DFT results

GGA-PBEsol gives InGaO3 II a mean width of the phonons, as a share of their frequency, in PBEsol at 300 K of 1.7 %, a lattice thermal conductivity in its worst direction at 300 K by the Boltzmann equation in PBEsol of 20.29 W/(m K), a ratio of the best direction's lattice thermal conductivity to the worst's at 300 K by the Boltzmann equation in PBEsol of 1.08, a lattice thermal conductivity in its best direction at 300 K by the Boltzmann equation in PBEsol of 21.94 W/(m K), a free path beyond which half of the heat is carried at 300 K by the Boltzmann equation in PBEsol of 104.2 nm and a mean lattice thermal conductivity with one isotope of each element at 300 K by the Boltzmann equation in PBEsol of 21.48 W/(m K).